Q: What does DFT (r2SCAN) give for CuInSn(100) surface (P4/nmm, No. 129) (film 4.5 angstroms in thickness) (remark: doubtful)?
A: The mean density of states in a window of roughly ±0.2 eV centred on E_F is 0.315 states/eV per atom.

Q: What does vdW-DF3-opt2 give for Zr2AgZn6 (P6/mmm) (remark: doubtful: it includes the strain energy of another functional's geometry)?
A: The formation energy from the elements is -0.21 eV/atom.